Calculated properties

Calculations on PdInIrO6 (space group P-31c) with r2SCAN meta-GGA yield a quadrupole coupling size (O) of 6.82 MHz and a highest NQR line (O) of 2.01 MHz.
Calculations on AlCo₅Ti₂B₂ (space group P4/mbm, No. 127) with r2SCAN meta-GGA yield a quadrupole coupling size (Al) of 1.88 MHz, a highest NQR line (Al) of 0.564 MHz, a field gradient Vzz (B) of -0.25 ×10²¹ V/m², a field gradient's asymmetry (B) of 0.65, a quadrupole coupling size (B) of 0.245 MHz and a highest NQR line (B) of 0.131 MHz.